Calculated properties

We ran r2SCAN on the MnP-type iridium monosilicide(010) surface and found that its surface energy per unit area is 2.04 J m⁻².

When yttrium scandate (space group Pnma, #62) (gap: G0W0) is calculated with the Bethe-Salpeter equation (on r2SCAN's bands), the BSE-calculated electron–hole binding energy of the lowest-lying spin-singlet exciton is 0.755 eV, the splitting between the lowest singlet and the lowest bright exciton is 0.000 meV, the E(first non-dark singlet) − E(S_1) is 0.000 meV, the total oscillator strength of the lowest bright exciton is 1.35 per nm³, the f_osc (first bright exciton, optimal polarization) is 4.1 per nm³ and the singlet–triplet exchange splitting of the lowest exciton is 55.8 meV.

We ran Boltzmann equation in r2SCAN+rVV10, with Si's mass set to 72.6 on Cd2SnSiP4 (space group I-4, #82) (temperature: 300, mass of: Si, mass: 72.6) and found that its coherence fraction κ_C/(κ_P + κ_C) at room temperature from r2SCAN BTE calculations with one element's mass modified is 0.00 %, its four-phonon contribution to the total scattering rate of heat-carrying phonons at room temperature with one element's mass modified (BTE, r2SCAN) is 15.0 %, its phonon mean free path at 50% cumulative lattice thermal conductivity at room temperature (BTE, r2SCAN, one element's mass changed) is 326.3 nm, its BTE-calculated LTC along the a axis at room temperature using r2SCAN with one element assigned a different mass is 14.06 W/(m·K), its κ_L along b at room temperature (r2SCAN, phonon BTE, modified mass for one element) is 14.06 W/(m·K) and its c-axis lattice thermal conductivity at room temperature from the Boltzmann transport equation in r2SCAN with the atomic mass of one element altered is 12.32 W/(m·K).

We ran r2SCAN on epsilon-Bi2O3 (space group Pccn) and found that its D_calc is 8.51 g/cm3, its formation energy with respect to competing phases is -40 meV atom⁻¹ and its cohesion energy is 3.90 eV per atom. Experimentally, Bi2O3 (monoclinic, P21/c) has a density of 9200 kg/m³ and a cohesive energy of 3.573 eV per atom (0 K).